Computed values

Task: estimate the r2SCAN shifted to the HSE06 gap result for KNa2PO2S2 (C2).
Answer: refractive index at 589 nm in a direction 5° from the a axis 1.72, refractive index along the b axis at 589 nm 1.78 and refractive index at 589 nm nearly normal to the ab plane 1.87